- wurtzite AlN with 4.17% Ca and 4.17% Zr on the cation sublattice, stress-free, one quasi-random Al44Ca2Zr2N48 cell: r2SCAN+rVV10 mean Born effective charge of Al (perpendicular to c) 2.56 e, mean Born effective charge of Al (along c) 2.71 e, mean Born effective charge of Ca (perpendicular to c) 2.17 e, mean Born effective charge of Ca (along c) 2.21 e, mean Born effective charge of Zr (perpendicular to c) 3.73 e, mean Born effective charge of Zr (along c) 4.19 e